Calculated properties

We ran the study of adsorption in HSE06 (starting from r2SCAN's structures) on the (110) facet of LiMnCrO4 [P4_122, tetragonal] (slab: large) and found that its adsorption energy of OH by HSE06 is 0.86 eV.

We ran the study of adsorption in HSE06 (starting from r2SCAN's structures) on the (11-20) facet of rhombohedral BiAlO3 (slab: large) and found that its adsorption energy of OH by HSE06 is 1.46 eV.

When the (010) facet of nickel tungstate (NiWO4) [P2/c, monoclinic] (slab: large) is calculated with the study of adsorption in HSE06 (starting from r2SCAN's structures), the adsorption energy of OH by HSE06 is 2.11 eV.

We ran the study of adsorption in HSE06 (starting from r2SCAN's structures) on the (001) facet of Ruddlesden-Popper Ca4Ti3O10 (slab: large) and found that its adsorption energy of OH by HSE06 is 1.51 eV.

When the (80-1) surface of Cu4Mg4NiO9 [C2/m] (slab: large) is calculated with the study of adsorption in HSE06 (starting from r2SCAN's structures), the adsorption energy of OH by HSE06 is 1.84 eV.

When the (0001) facet of ilmenite nickel titanate [R-3, rhombohedral] (slab: large) is calculated with the study of adsorption in HSE06 (starting from r2SCAN's structures), the adsorption energy of OH by HSE06 is 1.39 eV.

We ran the study of adsorption in HSE06 (starting from r2SCAN's structures) on the (111) facet of lithium bismuthate (LiBiO3) [Pnna, orthorhombic] and found that its adsorption energy of OH by HSE06 is 0.26 eV.